[DFT (r2SCAN)] FeRu4Ir7 in P-1: nearest neighbours (Ir–Ir) = 2.67 Å, nearest neighbours (Ru–Ir) = 2.67 Å, nearest neighbours (Fe–Ir) = 2.68 Å
[DFT (r2SCAN)] NaLaMgH6 in P3: nearest neighbours (Mg–H) = 1.94 Å, nearest neighbours (Na–H) = 2.36 Å, nearest neighbours (La–H) = 2.39 Å
[r2SCAN+rVV10] La4PtAsS2 in P2/m: nearest neighbours (La–Pt) = 2.98 Å, nearest neighbours (La–S) = 2.98 Å, nearest neighbours (La–As) = 3.01 Å
[DFT (r2SCAN)] AgAuF7 in Pnma: nearest neighbours (Au–F) = 1.89 Å, nearest neighbours (Ag–F) = 2.02 Å